Calculated properties

formula  system  theory  energy relative to the unstrained structure [meV/atom]  direction-averaged in-plane stress σ_ip (positive for tension) [GPa]
cooperite (PtS)  +1% biaxial strain in the (100) plane  PET-OMAD-S (machine-learned potential)  2.901  2.463